Calculated properties

Task: estimate the r2SCAN result for full-Heusler Co2FeAl.
Answer: net magnetization 1.25 μ_B/atom
When it is measured, the saturation moment per atom is 1.38 μB (at 4.2 or 5 K).

Q: What does r2SCAN give for monoclinic FeCo4Al [C2/m, #12]?
A: The net magnetization is 1.61 μ_B/atom.

Task: estimate the HSE06 result for orthorhombic BaTa2O6 [Pbam, #55].
Answer: net magnetization 0.00 μ_B/atom

Q: What does HSE06 give for tetragonal BeZnGe2As4 [I-42m, #121]?
A: The net magnetization is 0.00 μ_B/atom.

Task: estimate the r2SCAN+U result for orthorhombic Ba2Mn2O5 [Cmcm, #63].
Answer: net magnetization 0.00 μ_B/atom

Q: What does r2SCAN give for monoclinic CsHgTl [C2/m, #12]?
A: The net magnetization is 0.00 μ_B/atom.

Q: What does r2SCAN give for BiMn2O6 [P-31m]?
A: The net magnetization is 0.58 μ_B/atom.

Q: What does r2SCAN give for monoclinic BaSb3 [C2/m, #12]?
A: The net magnetization is 0.00 μ_B/atom.

Task: estimate the r2SCAN result for tetragonal BeCdSi2P4 [I-4, #82].
Answer: net magnetization 0.00 μ_B/atom

Task: estimate the r2SCAN result for orthorhombic Zr2S [Pnnm, #58].
Answer: net magnetization 0.00 μ_B/atom

Task: estimate the r2SCAN0 result for monoclinic MgAl6O10 [Cm, #8].
Answer: net magnetization 0.00 μ_B/atom

Q: What does PBEsol give for monoclinic Sc2NiGe [P2_1/m, #11]?
A: The net magnetization is 0.00 μ_B/atom.

Q: What does r2SCAN give for cubic Ti6InBi [Pm-3, #200]?
A: The net magnetization is 0.86 μ_B/atom.

Q: What does r2SCAN+rVV10 give for rhombohedral Sb3Te2 [R-3m, #166]?
A: The net magnetization is 0.00 μ_B/atom.

Task: estimate the r2SCAN result for Mg4Te3Se [P-4m2].
Answer: net magnetization 0.00 μ_B/atom

Q: What does r2SCAN+rVV10 give for Li2MgTiO4 [P2/m]?
A: The net magnetization is 0.00 μ_B/atom.